Computed values

We ran r2SCAN+rVV10 on Cu1 In1 Mg2 Se4 [Cm, monoclinic] and found that its ratio of bulk to shear moduli (K/G) is 3.03, its longitudinal sound velocity is 4.21 km s⁻¹, its transverse elastic wave velocity vt is 2.02 km s⁻¹, its vm is 2.27 km s⁻¹, its ΘD is 231 K and its minimum lattice thermal conductivity is 0.53 W m-1 K-1.